Simulation summary

Within scalar-relativistic Hartree-Fock, an isolated system of one neutral sodium atom and one neutral phosphorus atom (zero of energy at infinitely separated atoms, lowest electronic state obtained) (remark: not checked against measurements) is found to have a V(r = 0.1 Å) of 12207.4 eV, a V(r = 0.125 Å) of 8575.1 eV, a V(r = 0.15 Å) of 6332.3 eV, a V(r = 0.2 Å) of 3749.5 eV, a V(r = 0.25 Å) of 2364.0 eV and a V(r = 0.3 Å) of 1569.1 eV. The etch step (*O)Si(OH)3 + H2O(g) + NH3(g) → *OH + NH3(g) + Si(OH)4(g) (H2O breaking the last Si-O back bond, with NH3 as the proton's relay; once the site has reacted with 1 H2O) on (0001) face of alpha-quartz SiO2 bearing 9.7 geminal silanols per square nanometer (simulation box with 1.44 nm² in-plane area) was studied in rev-vdW-DF2//r²SCAN+rVV10 (remark: r2SCAN+rVV10 missed its lab check on barriers), where its ΔE‡ relative to the adsorbed reactants equals 0.93 eV and its transition-state energy relative to the separated reactants equals -0.35 eV. tailed-C7 adsorbed on Ru(0001) (tailed-C7: a ring of six bare carbon atoms with a seventh on it) was studied in RPBE//rev-vdW-DF2 (remark: the same calculation in rev-vdW-DF2 missed its lab check), where its ΔE_form (ref. CH4(g) and H2(g)) equals 14.23 eV. Within RPBE//r²SCAN+rVV10, the reaction Hf* + 4 Cl* + 4 HI(g) → Hf vacancy + HfI4(g) + 4 HCl(g) at a top Hf atom (originally bonded to 4 O and 3 Cl) on chlorinated monoclinic HfO2(-111), with 9.2 Cl per nm² (1.31 nm² cell) (remark: r2SCAN+rVV10 missed its lab check on which materials etch; includes the strain of a crowded layer; may include a rearrangement of the surface) is found to have an energy change of the overall reaction per etched atom of -1.86 eV. An O atom (of a hydroxyl; neighbours Zn at 1.99 Å (which has 4 O), In at 2.17 Å (6 O), In at 2.45 Å (6 O); H at 1.006 Å; 1.01 Å from the defect) at interstitial H (charge -1; as a hydroxyl; nearest metals Ga at 2.5 Å, Zn at 2.6 Å, Zn at 2.7 Å, In at 2.7 Å and Zn at 2.8 Å) in amorphous InGaZnO4 quenched at 270 K/ps was studied in r²SCAN (remark: not checked against measurements; a learned potential made the glass; it may ionize in a larger cell; metals trap two of the electrons, and in HSE06 such forms are almost never as stable as charge +1; includes a lasting rearrangement of the glass; without the cell's charged background, about 0.2 eV higher per unit of positive charge; with the core hole its sign may differ), where its initial-state O 1s core-level shift (CLS) from the mean O binding energy in the defect-free film equals 0.06 eV and its O 1s binding energy shift in the initial-state approximation, relative to the same atom without the defect equals 0.52 eV. A V_Rh-In_Rh pair in metallic rhodium (in the most stable geometry along its diffusion pathway) was studied in GGA-PBEsol (remark: this method missed its lab check), where its minimum principal component of the elastic dipole tensor (positive = expansive) equals -1.2 eV, its intermediate principal elastic dipole component (sign convention: positive = expansive) equals 1.4 eV and its largest principal value of the elastic dipole tensor (positive for lattice expansion) equals 2.8 eV. Within RPBE on rescaled rev-vdW-DF2 geometries, Sn in place of one Si atom 0.3 Å below the Ni/Si-terminated NiSi(111) surface (axes b < a < c) (remark: the same calculation in rev-vdW-DF2 missed its lab check on pure metals) is found to have an E_sub (Sn replacing Si, solid α-Sn and solid Si references) of -0.17 eV and an energy change on moving the impurity to this site from an equivalent site 4.9 Å below the surface of -1.44 eV. the reaction Al(CH3)* → Al* + CH3* on Mo(111) was studied in harmonic transition-state theory on optB88-vdW//rev-vdW-DF2 (remark: the same calculation in rev-vdW-DF2 missed its lab check on barriers), where its log10(k_1/s⁻¹), forward step, T = 200 °C equals 11.2, its log10(k_1/s⁻¹), forward step, T = 300 °C equals 11.6, its log10(k_1/s⁻¹), forward step, T = 400 °C equals 11.9 and its log10 k_b (s⁻¹ per site, unit coverages) at 300 °C equals 10.1.